Calculated properties

According to PET-OMat-S (machine-learned potential), KLiVF₆ (space group F-43m) has a VRH shear modulus G of 9.48 GPa, an E_Hill of 26.15 GPa, an elastic modulus C11 of 38.96 GPa, an elastic modulus C12 of 34.39 GPa, an elastic modulus C44 of 21.87 GPa and a νH of 0.379.
At the PBEsol level, AlIn₂GaO₆ (space group R3) shows a calculated band gap Eg of 2.08 eV.